Calculated properties

Within DFT (PBEsol), Li1 N1 Zn1 (space group F$\bar{4}$3m) (+0.8% isotropic strain within the (110) plane) (remark: without LO-TO splitting) is found to have a highest optical phonon frequency at Γ of 483 cm⁻¹.